Q: What does r²SCAN shifted to the HSE06 gap give for K2LiReO4 (I-4)?
A: The refractive index for 589 nm light polarised normal to the c axis is 1.98 and the n_c(589 nm) is 1.89.

Task: estimate the r²SCAN+rVV10 shifted to the HSE06 gap result for Pb1 Sr2 Te3 (Immm).
Answer: index of refraction along a at a wavelength of 589 nm 3.14, n_b(589 nm) 4.40 and n_c(589 nm) 3.07

Task: estimate the r²SCAN+rVV10 shifted to the HSE06 gap result for C10H9F3N2O (P21).
Answer: refractive index at 589 nm for light polarized at 35° to a 1.59, n_b(589 nm) 1.70 and index of refraction at 589 nm for light polarized 15° from the c-axis 2.10

Task: estimate the r²SCAN+rVV10 shifted to the HSE06 gap result for In2GaAlTe4 (C2).
Answer: index of refraction at 589 nm for light polarized 19° from the c-axis 3.65, refractive index at 589 nm for light polarized at 57° to a 4.10 and n_b(589 nm) 3.92